DFT results

HISS run on Pd4 Sr2 Zn5 in Fmmm, no. 69, Cd-on-Zn substitution (site 3 of 3), 1 in every 15 substituted finished: DOS within ~0.4 eV of E_F = 0.285 states/eV per atom
GGA-PBEsol run on Ca1 Ga2 Pd1 Pt1 in I-4m2, no. 119, neutral missing Pd atom, simulation box of 25 atoms finished: DOS within ~0.4 eV of E_F = 0.442 states/eV per atom
GGA-PBEsol run on Y6SbTe3S2 in C2/m, neutral Te vacancy (site 1 of 2), 36-atom cell finished: DOS within ~0.4 eV of E_F = 0.450 states/eV per atom
r2SCAN+SOC run on Hf1 P4 Zr3 in Pm-3m, no. 221, neutral missing Zr atom, simulation box of 32 atoms finished: DOS within ~0.4 eV of E_F = 0.420 states/eV per atom
DFT-LDA run on In8As3Sb5 in P-1, Te substituting for Sb (site 3 of 3), 10% Te finished: DOS within ~0.4 eV of E_F = 0.516 states/eV per atom
HSE06 hybrid DFT run on Ca1 La1 P2 Pd5 in P4/mmm, no. 123 finished: DOS within ~0.4 eV of E_F = 0.165 states/eV per atom
GGA-PBEsol run on Gd4RhIn in F-43m finished: DOS within ~0.4 eV of E_F = 1.574 states/eV per atom, spin polarization near the Fermi level = -40.37 %, largest atomic spin magnetic moment = 7.159 μ_B
HISS run on Pd5 Pt4 Zn4 in I4/m, no. 87 finished: DOS within ~0.4 eV of E_F = 0.393 states/eV per atom
r2SCAN meta-GGA run on C3 Hf2 N1 Ti2 in R-3m, no. 166, neutral missing Ti atom, simulation box of 32 atoms finished: DOS within ~0.4 eV of E_F = 0.194 states/eV per atom
GGA-PBEsol run on As1 P2 Sb1 Y4 in Cmmm, no. 65 finished: DOS within ~0.4 eV of E_F = 0.140 states/eV per atom, ΔH_mix relative to Y4As3Sb (Cmmm) and Y4P3Sb (Cmmm) = 17.72 meV atom⁻¹
v2-sregTM run on Mg2 Ni1 Si1 in P6_3/mmc, no. 194 finished: DOS within ~0.4 eV of E_F = 0.304 states/eV per atom
MS1 run on Fe3 Ru1 Y2 in P6_3/mmc, no. 194, Zr-on-Y substitution, Zr doping level: 8.33% finished: DOS within ~0.4 eV of E_F = 0.857 states/eV per atom, spin polarization near the Fermi level = -18.86 %, net μ_spin per cell = 35.92 μ_B, largest atomic spin magnetic moment = 2.256 μ_B